Computed values

Within DFT-r2SCAN, a (100) film of W2Pt4Ni3 (about 8 Å thick (on the ordered crystal's own axes), with Co for the outermost Ni) is found to have a net magnetization of 0.17 μ_B/atom. A neutral V_Sn center (site 2 of 3) in ordered Sn0.75Ge0.25O2 [Cm, no. 8] (36-atom cell) was studied in r2SCAN+D3(BJ), where its total spin moment per cell equals 4 μ_B and its maximum spin magnetic moment on a single atom equals 0.786 μ_B. Within DFT-PBEsol, a neutral V_Lu center in GeLiLuNi [F-43m, no. 216] (32-atom cell) is found to have a calculated widest band gap in the vicinity of the Fermi level of 0.217 eV and a calculated highest occupied to lowest unoccupied eigenvalue gap of 0.000 eV. Within HSEsol, the (0001) facet of Fe2Ga3 [P-3m1, no. 164] (9.8 Å film) is found to have a work function Φ of 4.80 eV. Within DFT-HSE06, Co4P4SeTe3 [Pc, no. 7] is found to have a θ_D from the mean sound velocity of 500.7 K. Within DFT-HSE06, ordered InP0.4As0.6 [C2, no. 5] is found to have a conduction-band effective mass of 0.05 m0. The (110) facet of AgScSeSrTe2 [Cmcm, no. 63] (8.1 Å film) was studied in DFT (LDA), where its calculated band-gap energy equals 1.19 eV. Within SCAN+rVV10, a Ga_Zn center in F2N2Zn [C2/m, no. 12] (1 in 7) (remark: doubtful: it includes the strain energy of another functional's geometry) is found to have an energy of substitution of 1.79 eV. Ag2NaSe2Tl [P-3m1, no. 164] was studied in SevenNet-0 (machine-learned potential) (remark: without LO-TO splitting), where its highest Γ-point phonon frequency equals 156 cm^-1. A Sb_Te center in a sheet of Te2W (1 in 24) was studied in DFT-HSE06, where its calculated widest band gap in the vicinity of the Fermi level equals 1.316 eV and its calculated highest occupied to lowest unoccupied eigenvalue gap equals 0.000 eV. Within BEEF-vdW, the (11-20) facet of Ag3Al3Cu2 [R3m, no. 160] (5.7 Å film) is found to have a D(E) averaged from about 0.2 eV below to about 0.2 eV above E_F of 0.367 states/eV per atom. The (101) surface of V5GaGe2 [I4/mcm] (6.4 Å film) was studied in DFT-PBEsol, where its D(E) averaged from about 0.2 eV below to about 0.2 eV above E_F equals 1.101 states/eV per atom.